Calculated properties

Calculations on hexagonal AlPt2Sc (#194) (on the lattice of ScPt2Sn) with DFT-r2SCAN yield a phonon-limited resistivity at 300 K of 28.5 μΩ cm. With DFT-r2SCAN, we obtain for Al2SiS (I-42d) a volume of 21.6 Å³/atom. Calculations on Ag2CO3 (P21/m) (+2.25% shear strain between [001] and [010]) with DFT-PBEsol (remark: without LO-TO splitting) yield a highest zone-center phonon frequency of 1497 cm-1. Calculations on cubic PPd2 (#225) with PET-OMat-S (machine-learned potential) yield a bulk modulus of 153 GPa. Calculations on trigonal C5Mo2Ta2W (#156) with rSCAN yield a density of states within about 0.2 eV of the Fermi level of 0.412 states/eV per atom. Calculations on tetragonal Rb2Te (rubidium telluride) (#129) with DFT-r2SCAN yield a volume of 47.7 Å³/atom. With AM05, we obtain for cubic Cr6N2PdPt (#225) (+6.75% shear strain between [001] and [110]) a calculated band gap of 0.00 eV. With DFT-PBEsol, we obtain for rhombohedral AuSbSn2 (#160) a bulk modulus of 66 GPa. Calculations on tetragonal ordered Rb0.5Na0.5LiTe (#99) with PET-OMat-S (machine-learned potential) (remark: without LO-TO splitting) yield a highest zone-center phonon frequency of 332 cm-1. With DFT-PBEsol, we obtain for tetragonal AuCIrSr2 (#123) a formation energy of -0.33 eV/atom. Calculations on orthorhombic Ga2Se3 (gallium(III) selenide) (#36) with r²SCAN+D3(BJ) yield a highest zone-centre vibration of the computed cell of 287.7 cm⁻¹. With evGW0@r²SCAN, we obtain for chalcopyrite silver gallium selenide (+2.4% uniaxial strain along [110], other dimensions held) a calculated smallest direct gap of 1.323 eV. As measured, unstrained AgGaSe2 (chalcopyrite, I-42d) has a band gap of 1.8 eV (298 K, direct).